LiRhTe2 [P-3m1] by TASK -> average DOS within approximately ±0.2 eV of the Fermi level 0.134 states/eV per atom
TiTa4Mo [C2/m], uniaxial strain ε = -1.5% along [100] by DFT (PBEsol) -> average DOS within approximately ±0.2 eV of the Fermi level 1.306 states/eV per atom, ΔE vs. the undeformed cell 2.017 meV/atom, axial stress under uniaxial loading (tensile positive) -2.542 GPa
YTiZr [P3m1] by DFT-LDA -> average DOS within approximately ±0.2 eV of the Fermi level 1.577 states/eV per atom, average vF 2.630 10⁵ m/s
Mo3Co2Ni [P-6m2] by vdW-DF-cx -> average DOS within approximately ±0.2 eV of the Fermi level 1.076 states/eV per atom, spin polarisation near the Fermi level -4.98 %, maximum local spin moment 0.418 Bohr magnetons
ZrNb2Mn [Immm] by HSE06 hybrid DFT -> average DOS within approximately ±0.2 eV of the Fermi level 0.501 states/eV per atom, average vF 5.465 10⁵ m/s
Zr2NbAuN [P4/mmm] by r2SCAN meta-GGA -> average DOS within approximately ±0.2 eV of the Fermi level 0.521 states/eV per atom
Cu3Au-type PdCu3, under 4.5 GPa pressure by r²SCAN-L -> average DOS within approximately ±0.2 eV of the Fermi level 0.376 states/eV per atom, average vF 7.034 10⁵ m/s
MoGe2 [Fddd], on the lattice of TiGe2 by DFT-LDA -> average DOS within approximately ±0.2 eV of the Fermi level 0.273 states/eV per atom
AgAuCuSbTe4 [P222] by r2SCAN meta-GGA -> average DOS within approximately ±0.2 eV of the Fermi level 0.634 states/eV per atom
BaAlAgGe2 [I-4m2], at the lattice parameters of BaMgAgGe2 by r²SCAN+D3(BJ) -> average DOS within approximately ±0.2 eV of the Fermi level 0.352 states/eV per atom
V4GaC2P [P-6m2] by WC -> average DOS within approximately ±0.2 eV of the Fermi level 0.532 states/eV per atom
TaV2SiC4 [P3m1] by HSE06 hybrid DFT -> average DOS within approximately ±0.2 eV of the Fermi level 0.418 states/eV per atom